DFT results

We ran revTPSS on Cd3SSeTe in Imm2 (remark: doubtful: it includes the strain energy of another functional's geometry) and found that its E_form is -0.47 eV/atom.
When FeNiB₂ in Amm2 is calculated with PBEsol, the E_form is -0.40 eV/atom.